Computed values

According to r2SCAN on r2SCAN+rVV10 geometries, a freestanding Hf₀.₅Zr₀.₅O₂ membrane with (100) faces and 6 cation layers, derived from the polar oIII polymorph (Pca2_1) (polar axis c, Hf and Zr in alternate planes, 1×2 cell, bare, doped with 1 Sr for Hf and 1 O vacancy per 51 Å² cell, dopants in the middle layers) (remark: not checked against measurements) has a solution energy (taking up rock-salt SrO and giving off monoclinic HfO2) of 1.255 eV per Sr.